Calculated properties

a-HfO2 at 6.7 OH nm⁻² with surface-bound O-Ru(EtCp)* from the Ru(EtCp)(dmpd) + O-H* ligand-exchange step with Hdmpd elimination, H2 adsorbed, 1.19 nm² cell by rev-vdW-DF2//r²SCAN+rVV10 (remark: not checked against measurements; one patch of a glass that a learned potential made; the reference surface relaxed to a lower form) → molecular adsorption energy (negative if bound) -0.18 eV
TiN(100) (clean surface), MoO2Cl2 adsorbed on a full inhibitor layer of 1,3-diisopropylimidazol-2-ylidene (bound by IiPr → C9H15N2* + ½ H2; 1.7 per nm²), 1.78 nm² cell by optB88-vdW//r²SCAN+rVV10 (remark: not checked against measurements; its electronic state is in doubt) → molecular adsorption energy (negative if bound) -3.62 eV